At the HLE16 level, a neutral molybdenum-on-tellurium antisite defect (MoTe) in ordered MoS1.5Te0.5 (space group C2/m) (24 atoms per supercell) (remark: doubtful: the moment doesn't fit the electron count, so bands are partly filled on this k-mesh) shows a total spin magnetic moment of the cell of 2.125 μ_B and a maximum local spin moment of 3.368 μ_B. At the PBEsol level, Ca3PClBr2 (space group P4/mmm) shows a volume of 27.1 Å3/atom. At the HSE06 level, Lu2O3 (lutetia) (space group R-3c) shows a calculated largest spacing between adjacent energy levels near the Fermi level of 5.862 eV and a calculated occupied-unoccupied gap of 5.862 eV. Measurements on Lu2O3 (Ia-3) find a band gap of 5.5 eV. According to MACE-MPA-0 (machine-learned potential), Sc6Sn2N (space group Fm-3m) (remark: without LO-TO splitting) has a highest phonon wavenumber at q = 0 (without LO–TO splitting) of 418 1/cm. According to r2SCAN, BaO4 (space group C2/c) has an a of 4.944 Å, a b lattice parameter of 8.434 Å, a unit-cell edge length c of 6.743 Å, a mass per unit volume of 4.761 g/cm3, an average nearest-neighbor distance of 1.606 Å and a ∠(a, c) of the conventional cell of 92.71 deg. According to PBEsol, PdPtSe4 (space group P21/c) has an avg. distance from Pd to its 6 NNs of 2.555 Å and an avg. distance from Pt to its 6 NNs of 2.534 Å. According to PBEsol+DMFT, a neutral palladium-on-gold antisite defect (PdAu) in Pd6AuZn (space group P4/mmm) (32 atoms per supercell) has a largest long-lived d-shell local moment in the paramagnetic state of 0.082 μ_B and a max. d-shell μ_inst of 0.681 μ_B. At the r2SCAN+rVV10 level, NbTi3O8 (space group C2/m) (remark: doubtful: the average over energy may be far from the value at the Fermi level itself, and can even change the other way) shows an electronic density of states near the Fermi level (within about 0.4 eV) of 0.483 states/eV per atom. According to rev-vdW-DF2, a neutral missing tellurium atom (VTe) (6-fold site) in BaCaMgTe3 (space group Cmcm) (36-atom host supercell, chemical potentials taken from the elemental phases) (remark: doubtful: it includes the strain energy of another functional's geometry) has an E_f of 3.40 eV. According to r2SCAN, a neutral missing hafnium atom (VHf) in Sc4Hf3ZrN8 (space group R-3m) (32 atoms per supercell) has an electronic density of states near the Fermi level (within about 0.4 eV) of 0.162 states/eV per atom. At the r2SCAN level, Mg substituting for Al (site 3 of 8) in Al8PAs5Sb2 (space group Cm) (1 in 24) shows an a of 7.057 Å, a b lattice parameter of 4.080 Å, a unit-cell edge length c of 27.05 Å, a doped-site bond distance d_avg, averaged over the 4 nearest neighbours of 2.585 Å and a change in average atomic volume of 0.516 %. At the MS-B86bl level, Sn3Si5C6Ge2 (space group P1) shows an electronic density of states near the Fermi level (within about 0.4 eV) of 0.144 states/eV per atom. At the r2SCAN+D3(BJ)-ATM level, Hf3S2SeTe3 (space group Cm) shows an electronic density of states near the Fermi level (within about 0.2 eV) of 0.087 states/eV per atom. According to rMS-RPBEl, VWIr2 (space group P4/mmm) has an electronic density of states near the Fermi level (within about 0.4 eV) of 0.768 states/eV per atom. According to r2SCAN, FeIr3Ag2Rh10 (space group P4mm) (pair in the middle configuration) has a d_min(Ag–Ag) of 3.866 Å. At the PBEsol level, the (010) surface of Ca6Pt5Ag (space group Cmmm) (22.0 Å thick layer) shows a work function of 2.92 eV. At the r2SCAN level, a neutral gadolinium-on-indium antisite defect (GdIn) in Heusler GdAu2In (32 atoms per supercell) shows an electronic density of states near the Fermi level (within about 0.4 eV) of 0.401 states/eV per atom, a degree of spin polarisation around EF of -5.19 %, a total spin magnetic moment of the cell of 64.63 μ_B and a maximum local spin moment of 6.845 μ_B. According to PBEsol+D3(BJ), AlGa3S4F4 (space group P3m1) (remark: doubtful: it includes the strain energy of another functional's geometry) has a heat of formation of -1.57 eV atom⁻¹. At the PBEsol level, the (100) surface of CrTiCN (space group P4mm) (10.3 Å thick layer) shows an average nearest-neighbor distance of 1.989 Å, a slab thickness between the outermost nuclei of 8.967 Å and a min. internuclear distance of 1.888 Å. According to r2SCAN, the (100) surface of Sc2Co2Zn (space group Immm) (11.8 Å film) has an average nearest-neighbor distance of 2.408 Å, a slab thickness between the outermost nuclei of 9.902 Å and a min. internuclear distance of 2.182 Å. According to HSE06, yttrium at the lanthanum position (YLa) (14-fold site) in La3Ir2 (space group R-3) (1 out of 18) has an electronic density of states near the Fermi level (within about 0.4 eV) of 0.639 states/eV per atom. At the PBEsol level, the (001) surface of PbF3 (space group Fm-3m) (9.0 Å film) shows a surface formation energy of 0.17 J/m2. At the r2SCAN level, the (001) surface of La8Al2Ge (space group C2/m) (20.1 Å thick layer) shows a work function of 2.71 eV. According to r2SCAN+D3(BJ)-ATM, a neutral missing oxygen atom (VO) (site 2 of 7) in MgZn6O7 (space group Cm) (28 atoms per supercell) has a calculated largest spacing between adjacent energy levels near the Fermi level of 2.114 eV and a calculated occupied-unoccupied gap of 2.114 eV. According to TM, Au substituting for Cu in Y2PdCuAl4 (space group Amm2) (1 in 4) has an electronic density of states near the Fermi level (within about 0.4 eV) of 0.337 states/eV per atom. At the PBEsol level, C substituting for N (site 3 of 5) in InGa5N5Sb (space group P3m1) (1 in 15) shows a substitution energy E_sub of 2.80 eV. According to PET-OMAD-S (machine-learned potential), CsKTe3 (space group Cmc21) has a heat of formation of -0.72 eV atom⁻¹. At the r2SCAN+rVV10 level, a neutral interstitial lithium atom (Li_i) in HfPt4S2Se8 (space group P-3m1) (45-atom host supercell, chemical potentials taken from the elemental phases) (remark: doubtful: it includes the strain energy of another functional's geometry) shows an E_f of -1.56 eV. According to HISS+SOC, the (100) surface of BaMg2As2 (space group I4/mmm) (17.2 Å thick layer) has a calculated minimum vertical band gap of 1.127 eV. According to mBEEF, a (110) film of ScIrGa2 (about 8 Å thick (on the ordered crystal's own axes)) has a work function of 3.68 eV. According to r2SCAN, the (11-20) surface of RhPt3 (space group R-3m) (12.4 Å thick layer) has a work function of 5.15 eV. At the LAK level, ZrTeS2 (space group Pm) shows an electronic density of states near the Fermi level (within about 0.4 eV) of 0.133 states/eV per atom.